{"compound": "amorphous InGaZnO4", "system": "O atom (bonded to 2 In and 2 Ga; 3.52 Å from the defect) at an O vacancy (charge +2; the missing O was bonded to 2 In, 1 Ga and 1 Zn; nearest metals In at 2.3 Å, In at 2.3 Å, Zn at 2.5 Å, Ga at 2.9 Å and Ga at 3.2 Å)", "method": "r²SCAN", "remark": "not checked against measurements; a learned potential made the glass; without the cell's charged background, about 0.2 eV higher per unit of positive charge; with the core hole its sign may differ", "initial-state O 1s binding-energy shift (relative to its element's mean in the defect-free film) [eV]": 0.37, "initial-state O 1s binding-energy shift (relative to the same atom without the defect) [eV]": 0.23}